Simulation summary

Formula; Space group; System; Functional; Remark; Result
Rh2Si (rhodium silicide); Pnma; r2SCAN structure, axes b < a < c; PBEsol; -; areal ballistic conductance for transport normal to the (111) plane 0.526 ×10¹⁵ S/m²
La3Pd5Si (lanthanum palladium silicide); Imma; r2SCAN structure, axes a < c < b; HSE06; -; "areal ballistic conductance for transport normal to the (001) plane 0.218 ×10¹⁵ S/m²; areal ballistic conductance for transport normal to the (100) plane 0.276 ×10¹⁵ S/m²; areal ballistic conductance for transport normal to the (010) plane 0.223 ×10¹⁵ S/m²; areal ballistic conductance for transport normal to the (110) plane 0.265 ×10¹⁵ S/m²; areal ballistic conductance for transport normal to the (101) plane 0.256 ×10¹⁵ S/m²; areal ballistic conductance for transport normal to the (011) plane 0.227 ×10¹⁵ S/m²"
rock-salt YS; Fm-3m; -; RPBE; not checked against measurements; "areal ballistic conductance for transport normal to the (001) plane 0.685 ×10¹⁵ S/m²; areal ballistic conductance for transport normal to the (110) plane 0.745 ×10¹⁵ S/m²; areal ballistic conductance for transport normal to the (111) plane 0.766 ×10¹⁵ S/m²; mean ballistic G/A, averaged over all planes 0.734 ×10¹⁵ S/m²"
intermetallic CuAuSn; I4/mmm; r2SCAN structure; LAK; -; "areal ballistic conductance for transport normal to the (001) plane 0.502 ×10¹⁵ S/m²; areal ballistic conductance for transport normal to the (100) plane 0.750 ×10¹⁵ S/m²; areal ballistic conductance for transport normal to the (110) plane 0.718 ×10¹⁵ S/m²; areal ballistic conductance for transport normal to the (101) plane 0.749 ×10¹⁵ S/m²; areal ballistic conductance for transport normal to the (111) plane 0.719 ×10¹⁵ S/m²"
V3CAs; Cmcm; r2SCAN structure, axes a < c < b; LAK; -; areal ballistic conductance for transport normal to the (111) plane 0.640 ×10¹⁵ S/m²
ScPtP (scandium platinum phosphide); Pnma; r2SCAN structure, axes b < a < c; PBEsol; -; "areal ballistic conductance for transport normal to the (001) plane 0.0496 ×10¹⁵ S/m²; areal ballistic conductance for transport normal to the (100) plane 0.0457 ×10¹⁵ S/m²; areal ballistic conductance for transport normal to the (010) plane 0.0565 ×10¹⁵ S/m²; areal ballistic conductance for transport normal to the (110) plane 0.0544 ×10¹⁵ S/m²; areal ballistic conductance for transport normal to the (101) plane 0.0464 ×10¹⁵ S/m²; areal ballistic conductance for transport normal to the (011) plane 0.0554 ×10¹⁵ S/m²"
NbSn2; Fddd; r2SCAN structure, axes a < b < c; r²SCAN; -; areal ballistic conductance for transport normal to the (111) plane 0.367 ×10¹⁵ S/m²
intermetallic SrCu2Ga; R-3m; -; RPBE; not checked against measurements; "areal ballistic conductance for transport normal to the (0001) plane 0.289 ×10¹⁵ S/m²; areal ballistic conductance for transport normal to the (10-10) plane 0.744 ×10¹⁵ S/m²; areal ballistic conductance for transport normal to the (11-20) plane 0.727 ×10¹⁵ S/m²; areal ballistic conductance for transport normal to the (10-11) plane 0.731 ×10¹⁵ S/m²; mean ballistic G/A, averaged over all planes 0.625 ×10¹⁵ S/m²"
α-Zr; -; r2SCAN structure; PBEsol; -; "areal ballistic conductance for transport normal to the (0001) plane 0.644 ×10¹⁵ S/m²; areal ballistic conductance for transport normal to the (10-10) plane 0.505 ×10¹⁵ S/m²; areal ballistic conductance for transport normal to the (11-20) plane 0.517 ×10¹⁵ S/m²; areal ballistic conductance for transport normal to the (10-11) plane 0.543 ×10¹⁵ S/m²"
intermetallic MgAg2Cd; Fm-3m; -; HSE06; not checked against measurements; "areal ballistic conductance for transport normal to the (001) plane 0.801 ×10¹⁵ S/m²; areal ballistic conductance for transport normal to the (110) plane 0.785 ×10¹⁵ S/m²; areal ballistic conductance for transport normal to the (111) plane 0.827 ×10¹⁵ S/m²; mean ballistic G/A, averaged over all planes 0.804 ×10¹⁵ S/m²"
Ni3AuSi6 (nickel gold silicide); R-3m; r2SCAN structure; LAK; -; "areal ballistic conductance for transport normal to the (0001) plane 0.223 ×10¹⁵ S/m²; areal ballistic conductance for transport normal to the (10-10) plane 0.512 ×10¹⁵ S/m²; areal ballistic conductance for transport normal to the (11-20) plane 0.488 ×10¹⁵ S/m²; areal ballistic conductance for transport normal to the (10-11) plane 0.509 ×10¹⁵ S/m²"
intermetallic Hf5Sn3; P63/mcm; r2SCAN structure; LAK; -; "areal ballistic conductance for transport normal to the (0001) plane 0.350 ×10¹⁵ S/m²; areal ballistic conductance for transport normal to the (10-10) plane 0.221 ×10¹⁵ S/m²; areal ballistic conductance for transport normal to the (11-20) plane 0.218 ×10¹⁵ S/m²; areal ballistic conductance for transport normal to the (10-11) plane 0.315 ×10¹⁵ S/m²"
B2 LuIr; Pm-3m; r2SCAN structure; r²SCAN + SOC; -; "areal ballistic conductance for transport normal to the (001) plane 0.239 ×10¹⁵ S/m²; areal ballistic conductance for transport normal to the (110) plane 0.264 ×10¹⁵ S/m²; areal ballistic conductance for transport normal to the (111) plane 0.273 ×10¹⁵ S/m²"
Y3Rh2Si3; Cmcm; r2SCAN structure, axes a < b < c; r²SCAN + SOC; -; areal ballistic conductance for transport normal to the (111) plane 0.309 ×10¹⁵ S/m²
LaRuSi3 (lanthanum ruthenium silicide); I4mm; r2SCAN structure; LAK; -; "areal ballistic conductance for transport normal to the (001) plane 0.525 ×10¹⁵ S/m²; areal ballistic conductance for transport normal to the (100) plane 0.395 ×10¹⁵ S/m²; areal ballistic conductance for transport normal to the (110) plane 0.379 ×10¹⁵ S/m²; areal ballistic conductance for transport normal to the (101) plane 0.420 ×10¹⁵ S/m²; areal ballistic conductance for transport normal to the (111) plane 0.396 ×10¹⁵ S/m²"
C15 Laves phase Pd2Ba; Fd-3m; r2SCAN structure; PBEsol; -; "areal ballistic conductance for transport normal to the (001) plane 0.143 ×10¹⁵ S/m²; areal ballistic conductance for transport normal to the (110) plane 0.147 ×10¹⁵ S/m²; areal ballistic conductance for transport normal to the (111) plane 0.153 ×10¹⁵ S/m²"
L10 InMg; -; r2SCAN structure; PBEsol; -; "areal ballistic conductance for transport normal to the (001) plane 0.873 ×10¹⁵ S/m²; areal ballistic conductance for transport normal to the (100) plane 0.946 ×10¹⁵ S/m²; areal ballistic conductance for transport normal to the (110) plane 1.03 ×10¹⁵ S/m²; areal ballistic conductance for transport normal to the (101) plane 0.930 ×10¹⁵ S/m²; areal ballistic conductance for transport normal to the (111) plane 1.01 ×10¹⁵ S/m²"
intermetallic Hf2Ni2Sn; P4/mbm; -; PBEsol; "not checked against measurements; the lattice has imaginary phonons at 295 K in one or more functionals"; "areal ballistic conductance for transport normal to the (001) plane 0.708 ×10¹⁵ S/m²; areal ballistic conductance for transport normal to the (100) plane 0.282 ×10¹⁵ S/m²; areal ballistic conductance for transport normal to the (110) plane 0.271 ×10¹⁵ S/m²; areal ballistic conductance for transport normal to the (101) plane 0.653 ×10¹⁵ S/m²; areal ballistic conductance for transport normal to the (111) plane 0.612 ×10¹⁵ S/m²; mean ballistic G/A, averaged over all planes 0.452 ×10¹⁵ S/m²"
AlB2-type TaB2; P6/mmm; r2SCAN structure; r²SCAN; -; "areal ballistic conductance for transport normal to the (0001) plane 1.32 ×10¹⁵ S/m²; areal ballistic conductance for transport normal to the (10-10) plane 1.29 ×10¹⁵ S/m²; areal ballistic conductance for transport normal to the (11-20) plane 1.30 ×10¹⁵ S/m²; areal ballistic conductance for transport normal to the (10-11) plane 1.30 ×10¹⁵ S/m²"
Ti6Ge5 (titanium germanide); Ibam; r2SCAN structure, axes c < a < b; r²SCAN + SOC; -; "areal ballistic conductance for transport normal to the (001) plane 0.440 ×10¹⁵ S/m²; areal ballistic conductance for transport normal to the (100) plane 0.294 ×10¹⁵ S/m²; areal ballistic conductance for transport normal to the (010) plane 0.208 ×10¹⁵ S/m²; areal ballistic conductance for transport normal to the (110) plane 0.285 ×10¹⁵ S/m²; areal ballistic conductance for transport normal to the (101) plane 0.410 ×10¹⁵ S/m²; areal ballistic conductance for transport normal to the (011) plane 0.429 ×10¹⁵ S/m²"
Rh3P2; P-4m2; r2SCAN structure; r²SCAN + SOC; the lattice has imaginary phonons at 295 K in one or more functionals; "areal ballistic conductance for transport normal to the (001) plane 0.531 ×10¹⁵ S/m²; areal ballistic conductance for transport normal to the (100) plane 0.481 ×10¹⁵ S/m²; areal ballistic conductance for transport normal to the (110) plane 0.460 ×10¹⁵ S/m²; areal ballistic conductance for transport normal to the (101) plane 0.475 ×10¹⁵ S/m²; areal ballistic conductance for transport normal to the (111) plane 0.462 ×10¹⁵ S/m²"
PdAsS; P213; r2SCAN structure; HSE06; -; "areal ballistic conductance for transport normal to the (001) plane 0.303 ×10¹⁵ S/m²; areal ballistic conductance for transport normal to the (110) plane 0.313 ×10¹⁵ S/m²; areal ballistic conductance for transport normal to the (111) plane 0.325 ×10¹⁵ S/m²"
AuCd-type IrMo; -; -; r²SCAN + SOC; not checked against measurements; "areal ballistic conductance for transport normal to the (111) plane 1.07 ×10¹⁵ S/m²; mean ballistic G/A, averaged over all planes 1.02 ×10¹⁵ S/m²"
IrCuAl2; Cmme; r2SCAN structure, axes a < c < b; r²SCAN + SOC; -; areal ballistic conductance for transport normal to the (111) plane 0.105 ×10¹⁵ S/m²
C15 Cu2Mg; -; r2SCAN structure; PBEsol; -; "areal ballistic conductance for transport normal to the (001) plane 0.903 ×10¹⁵ S/m²; areal ballistic conductance for transport normal to the (110) plane 0.941 ×10¹⁵ S/m²; areal ballistic conductance for transport normal to the (111) plane 0.887 ×10¹⁵ S/m²"
intermetallic La3Sn7; Cmmm; r2SCAN structure, axes a < c < b; r²SCAN; -; "areal ballistic conductance for transport normal to the (001) plane 0.314 ×10¹⁵ S/m²; areal ballistic conductance for transport normal to the (100) plane 0.354 ×10¹⁵ S/m²; areal ballistic conductance for transport normal to the (010) plane 0.249 ×10¹⁵ S/m²; areal ballistic conductance for transport normal to the (110) plane 0.352 ×10¹⁵ S/m²; areal ballistic conductance for transport normal to the (101) plane 0.323 ×10¹⁵ S/m²; areal ballistic conductance for transport normal to the (011) plane 0.315 ×10¹⁵ S/m²"
L21 AlTaNi2; -; r2SCAN structure; LAK; the lattice has imaginary phonons at 295 K in one or more functionals; "areal ballistic conductance for transport normal to the (001) plane 0.580 ×10¹⁵ S/m²; areal ballistic conductance for transport normal to the (110) plane 0.614 ×10¹⁵ S/m²; areal ballistic conductance for transport normal to the (111) plane 0.646 ×10¹⁵ S/m²"
intermetallic YPb2; Cmcm; r2SCAN structure, axes c < a < b; r²SCAN + SOC; -; "areal ballistic conductance for transport normal to the (001) plane 0.496 ×10¹⁵ S/m²; areal ballistic conductance for transport normal to the (100) plane 0.441 ×10¹⁵ S/m²; areal ballistic conductance for transport normal to the (010) plane 0.354 ×10¹⁵ S/m²; areal ballistic conductance for transport normal to the (110) plane 0.437 ×10¹⁵ S/m²; areal ballistic conductance for transport normal to the (101) plane 0.453 ×10¹⁵ S/m²; areal ballistic conductance for transport normal to the (011) plane 0.495 ×10¹⁵ S/m²"
intermetallic ZrPtAl; P-62m; r2SCAN structure; r²SCAN + SOC; -; "areal ballistic conductance for transport normal to the (0001) plane 0.579 ×10¹⁵ S/m²; areal ballistic conductance for transport normal to the (10-10) plane 0.265 ×10¹⁵ S/m²; areal ballistic conductance for transport normal to the (11-20) plane 0.259 ×10¹⁵ S/m²; areal ballistic conductance for transport normal to the (10-11) plane 0.517 ×10¹⁵ S/m²"
LuGe2; Cmcm; -; PBEsol; not checked against measurements; "areal ballistic conductance for transport normal to the (111) plane 0.624 ×10¹⁵ S/m²; mean ballistic G/A, averaged over all planes 0.585 ×10¹⁵ S/m²"
intermetallic YNi2Al3; P6/mmm; r2SCAN structure; PBEsol; -; "areal ballistic conductance for transport normal to the (0001) plane 0.463 ×10¹⁵ S/m²; areal ballistic conductance for transport normal to the (10-10) plane 0.391 ×10¹⁵ S/m²; areal ballistic conductance for transport normal to the (11-20) plane 0.389 ×10¹⁵ S/m²; areal ballistic conductance for transport normal to the (10-11) plane 0.472 ×10¹⁵ S/m²"
YRu2P2 (yttrium ruthenium phosphide); I4/mmm; r2SCAN structure; HSE06; -; "areal ballistic conductance for transport normal to the (001) plane 0.541 ×10¹⁵ S/m²; areal ballistic conductance for transport normal to the (100) plane 0.382 ×10¹⁵ S/m²; areal ballistic conductance for transport normal to the (110) plane 0.358 ×10¹⁵ S/m²; areal ballistic conductance for transport normal to the (101) plane 0.415 ×10¹⁵ S/m²; areal ballistic conductance for transport normal to the (111) plane 0.385 ×10¹⁵ S/m²"